Computed values

r2SCAN+rVV10 gives Sr2MnInTe5 (space group Cmc2_1) a density of states at the Fermi energy of 0.18 per eV per atom.
r2SCAN+rVV10 gives PaOICl (space group R3m) a Pa magnetic moment of 0.65 μ_B.
HSE06 gives AuSbAs2 (space group R3m) a calculated energy gap of 0.00 eV.
r2SCAN gives Na2NpF8 (space group I4/mmm) an electron effective mass for density of states calculations of 25 m_e, a NC (300 K) of 3.2e+21 per cm³, a gap to the next-higher conduction band in the same spin channel of 0.00 eV, an energy separation to the opposite-spin conduction band minimum of 0.74 eV, a hole effective mass mh* of 28 m_e and a mh* (DOS) of 14 m_e.
r2SCAN predicts that MnGeO (space group P1) has a formation energy of -0.98 eV/atom.
r2SCAN gives Ba2UO2N2 (space group I4/mmm) a zz component of the O electric-field-gradient tensor in its principal axis system of -1.22 ×10²¹ V/m², an EFG asymmetry parameter η at the O site of 0.00, a magnitude of e²qQ/h at the O site of 0.755 MHz, a highest NQR transition frequency for O of 0.226 MHz, a zz component of the N electric-field-gradient tensor in its principal axis system of -0.83 ×10²¹ V/m² and an EFG asymmetry parameter η at the N site of 0.23.
r2SCAN+rVV10 predicts that C16H12K2O6 (space group P2_1/c) has a mean atomic volume of 10.5 Å³ per atom.
r2SCAN+rVV10 gives HfSnSe3 (space group Pnma) a closest Hf–Se contact distance of 2.65 Å and a closest Sn–Se contact distance of 2.72 Å.